{"compound": "non-crystalline SiO₂ carrying 4.1 OH per nm² of surface", "system": "Xe atom (in FXe; bonded to F, and to O of the surface) of reacted XeF2 (split into FXe (on O) and F (on Si)), surface concentration Γ = 0.69 nm⁻²", "method": "r2SCAN ΔSCF on r2SCAN+rVV10 geometries", "remark": "its lab check passed, but had no case like this; one small patch, and a learned potential made the glass; the surface is metastable, as it has a lower form; other products may be lower; less sure, as electrons probably drifted into a level that the hole pulls down", "Xe 3d5/2 binding energy (referenced to the vacuum level of the adsorbate-free surface, calibrated to one measured line) [eV]": 678.25}